Calculated properties

gallium at the Σ3 (111)[11̄0] symmetric tilt grain boundary in fcc copper, solute coverage of one atom per 0.66 nm² by RPBE (remark: the same calculation in r2SCAN missed its lab check) → solute binding energy at the most stable site relative to a substitutional site in bulk Cu, negative if bound 0.00 eV